Simulation summary

Zr₂Se₃ (space group C2/m) by r²SCAN → mass per unit volume 5.99 g/cm3, energy relative to competing phases 12 meV atom⁻¹, E_coh 5.37 eV atom⁻¹, DOS at E_F 0.50 per eV per atom
ZnIn2Te4 (space group I-42m) by r²SCAN+rVV10 → mass per unit volume 5.69 g/cm3, energy relative to competing phases -22 meV atom⁻¹, E_coh 2.90 eV atom⁻¹; vs experiment: ZnIn2Te4 (defect chalcopyrite, I-4): density 5.83 g/cm³
KGeP (space group P6₃mc) by r²SCAN → mass per unit volume 3.13 g/cm3, energy relative to competing phases 30 meV atom⁻¹
ThCl2 (space group R-3m) by r²SCAN+rVV10 → mass per unit volume 6.47 g/cm3, E_coh 5.11 eV atom⁻¹, DOS at E_F 0.429 per eV per atom
TlBiCl₂F₂ (space group R3̄m) by r²SCAN → mass per unit volume 6.04 g/cm3, energy relative to competing phases 54 meV atom⁻¹, E_coh 3.24 eV atom⁻¹
K2Sn2Si2O7 (space group P-3m1) by r²SCAN → mass per unit volume 3.95 g/cm3, energy relative to competing phases -49 meV atom⁻¹, E_coh 5.28 eV atom⁻¹
Li₂PdSe₂ (space group Immm) by GGA-PBE → mass per unit volume 4.28 g/cm3, energy relative to competing phases 93 meV atom⁻¹, E_coh 3.24 eV atom⁻¹
Li₄RhH₄ (space group I4/m) by r²SCAN+rVV10 → mass per unit volume 2.84 g/cm3, energy relative to competing phases -12 meV atom⁻¹, E_coh 2.86 eV atom⁻¹, DOS at E_F 0.13 per eV per atom; vs experiment: density 2.707 g/cm³ (tetragonal, single crystal, single-crystal X-ray diffraction)